r2SCAN+rVV10 gives a shorted capacitor of wurtzite Al0.67Sc0.33N (0001) between Ti-ended TiN(111) electrodes (8 cation planes thick, ordered alloy with zigzag chains of the rarer cation, rock-salt TiN strained to fit the film, single domain, with Y in place of all the outermost cations at its top interface, polarized toward the top interface) (remark: not checked against measurements; the electrode is strained by up to 5.6%; an interface reacted) a P⊥(mid-film)/P⊥(bulk) of 103 %. r2SCAN with half a core hole predicts that an O atom (neighbours Ga at 1.92 Å (which has 4 O), Ga at 1.97 Å (5 O), Ga at 1.98 Å (4 O), In at 2.43 Å (6 O)) in amorphous mixed oxide of indium, gallium and zinc in the atomic proportions 2:3:1 (defect-free, quenched sample 6, 1 eV broadening, energy scale calibrated to ZnO's measured peak) (remark: such values missed their lab check; a learned potential made the glass) has an oxygen K-edge XAS onset (0.25 Mb cross-section threshold) of 532.94 eV, an E_centroid (O K-edge XAS, 528–548 eV) of 538.99 eV, a location of the 1st of 2 maxima in the O K-edge absorption cross-section of 535.4 eV and an energy of the 2nd of 2 peaks in the O K-edge XANES of 538.7 eV. PBEsol gives Co in Fm-3m (in tension along [110], other stresses relaxed) a strain energy at 1% tensile strain of 1.1 meV per atom, a strain energy at 2.5% tensile strain of 6.0 meV per atom and a strain energy at 5% tensile strain of 20.8 meV per atom. rev-vdW-DF2 predicts that Al(CH3CH(CH2)CH3)3 adsorbed on Al/Ni-terminated NiAl(110) precovered with 2.4 Me-amd per nm² (1.64 nm² cell, Me-amd: N,N'-dimethylacetamidinate) (remark: this method missed its lab check on clean surfaces; it may split as it lands; an adsorbed state may be short-lived; it binds differently on the clean surface) has a coverage-induced change in adsorption energy from the clean surface (positive if weaker) of 0.49 eV. LAK ΔSCF on r2SCAN geometries gives a Zn atom (neighbours O at 1.90, 1.95, 2.00 and 2.03 Å; nearest metal Zn at 2.88 Å; 3.94 Å from the defect) at interstitial H (charge +1; as a hydroxyl; nearest metals Zn at 2.3 Å, Ga at 2.3 Å, Zn at 2.8 Å, Ga at 2.9 Å and Ga at 3.0 Å) in amorphous mixed oxide of indium, gallium and zinc in the atomic proportions 1:3:2 (remark: not checked against measurements; a learned potential made the glass; includes a lasting rearrangement of the glass; without the cell's charged background, about 0.2 eV higher per unit of positive charge) a ΔEB(Zn 2p) with respect to the pristine-film Zn average of 0.30 eV. RPBE gives N at the coincidence interface of Cu(111) with Al-terminated wurtzite AlN(0001) (one solute atom per 0.72 nm², matched at 13:9 surface cells, rotated by 13.9°, AlN strained by -2.2% and -2.2%) (remark: the same calculation in r2SCAN missed its lab check; an idealized interface, with no sites tried inside the AlN; the conductor would break within itself first; includes a transfer of charge that parted faces wouldn't have) a change in ideal work of separation per segregant atom, Rice-Wang thermodynamic model, segregant on the AlN fracture surface (negative if embrittling) of -2.33 eV. HSE06 on r2SCAN geometries predicts that an O atom (bonded to 2 Ga and 1 Zn; 3.06 Å from the defect) at interstitial H (charge -1; as a hydroxyl; nearest metals Ga at 2.4 Å, Zn at 2.5 Å, Zn at 2.7 Å, Ga at 3.2 Å and Ga at 3.2 Å) in amorphous oxide of Ga and Zn in the atomic ratio 2:1 (remark: such values missed their lab check; a learned potential made the glass; metals trap two of the electrons) has a ¹⁷O QCC (C_Q) of 4.66 MHz. LAK on r2SCAN geometries gives an O atom (bonded to 3 Ga and 1 Zn; 3.53 Å from the defect) at an O vacancy (charge +2; the missing O was bonded to 2 Ga and 2 Zn; nearest metals Ga at 2.2 Å, Ga at 2.4 Å, Zn at 2.5 Å, Zn at 2.8 Å and Ga at 3.4 Å) in amorphous oxide of Ga and Zn in the atomic ratio 5:1 (remark: such values missed their lab check; a learned potential made the glass) a ¹⁷O QCC (C_Q) of 2.26 MHz. r2SCAN gives an In atom (with a share of the trapped electrons; neighbours O at 2.17, 2.21, 2.23, 2.34 and 2.37 Å; nearest metal Ga at 3.08 Å; 1.86 Å from the defect) at an O vacancy (charge 0; the missing O was bonded to 2 In and 1 Ga; nearest metals Ga at 1.5 Å, In at 1.9 Å, In at 2.4 Å, In at 3.2 Å and Ga at 3.3 Å) in amorphous oxide of In and Ga in the atomic ratio 2:1 (remark: such values missed their lab check, which had only other elements; a learned potential made the glass) an indium-115 quadrupolar coupling C_Q of 108 MHz and a quadrupolar asymmetry of 0.36. r2SCAN on HSE06 geometries gives Os substituting for Ga in wurtzite GaN in P6_3mc (charge +3, spin 1, about C3v symmetry, nucleus: Ga with 4 N at 1.94 to 1.96 Å, 4.55 Å from the atom with the most spin, mean of 3 alike) (remark: the isotropic part lacks core polarization; in a test radical the isotropic part was over 25% off the all-electron value) an isotropic hyperfine parameter a(⁶⁹Ga) of -1.44 MHz and an axial hyperfine coupling constant b of ⁶⁹Ga (with A∥ = a + 2b) of -0.16 MHz. PBE0-D3(BJ)/SMD//B3LYP-D4 with 12 explicit outer waters predicts that the aqueous equilibrium [Zr(OH)4(H2O)2] + H3P2O7⁻ + H⁺ ⇌ [Zr(P2O7)(H2O)6] (ligand, in any protonation state: pyrophosphate) (remark: not checked against measurements, and ωB97M-V/SMD's mean absolute error on binding constants is 2.5 log units; a species often fell apart among outer waters) has a decimal logarithm of the equilibrium constant K at 25 °C of 12.2. r2SCAN on r2SCAN+rVV10 geometries gives the reaction Si-H + HCl → Si-Cl + H2 of one molecule with one Si-H bond in silicon-rich hydrogenated amorphous silicon nitride (SiN:H) with 13% H (modelled as Si52N56H16) (at one 1.48 Å bond picked as typical, with the attacked Si bonded to 1 H and 3 N, and the leaving H to 1 Si) (remark: not checked against measurements; the glass is a bond-switching model) an energy of the unreacted molecule adjacent to the bond vs. the isolated molecule and guest-free glass of -0.12 eV. r2SCAN+rVV10 predicts that a C atom (in C5H7NiO2; bonded to 3 H and C; one of 2 alike) of the adsorbed product of the step Si-H* + Ni(acac)2 → Si-Ni(acac)* + Hacac on H/Si(100)-(2×1) (1 ML, one H per dimer atom) (coverage 0.85 per nm²) (remark: the product may have lower forms) has a bonded C–H distance of 1.09 Å, a bond length d(C-C) of 1.50 Å and a perpendicular height above the outermost heavy atom of the adsorbate-free substrate of 4.2 Å. HSE06 gives C on N's site next to Sc on Al's site in wurtzite AlN in P63mc (charge 0, spin 1/2, about C3v symmetry, nucleus: N with 4 Al at 1.90 to 1.93 Å, 5.13 Å from the atom with the most spin) an isotropic hyperfine parameter A_iso of ¹⁴N of 0.35 MHz, a nitrogen-14 anisotropic hyperfine parameter (A∥ − a)/2 of 0.22 MHz, a CQ(¹⁴N) of 0.30 MHz, a η_EFG of 0.00, a Voronoi spin population of the atom of 0.003 electrons and a Np↑ − Np↓ in the atom's PAW sphere of 0.002 electrons. PBE0-D3(BJ)//ωB97X-D3(BJ) predicts that the gas-phase formation of Rh(CH3CH2O)(CO)4 and H2 from RhH(CO)4 and CH3CH2OH by protonolysis (remark: the same calculation in ωB97M-V missed its lab check on transition metals' reaction enthalpies) has a ΔHr(T = 298 K) of 108.4 kJ/mol. r2SCAN ΔSCF on r2SCAN+rVV10 geometries gives a Br atom (bonded to 3 Ir of the surface) of reacted TiBr4 (split into Br3Ti (on Ir and O) and Br (on Ir)) on Ir(111)-(2×2)-O (θ = 1/4, fcc sites) (coverage 0.98 per nm²) (remark: not checked against measurements; other products may be lower) a BE(Br 3d5/2) + Φ(adsorbate-free surface) − BE(Br 3d5/2, Br bonded to Ti in TiBr4 gas) of -1.37 eV, a Br 3d5/2 BE shift, initial-state part (adsorbate-free surface WF added, reference: Br bonded to Ti in gas-phase TiBr4) of 1.55 eV and a Br 3d5/2 BE shift due to final-state effects, referenced to Br bound to Ti in TiBr4 vapor (WF of the adsorbate-free surface added to the BE) of -2.92 eV.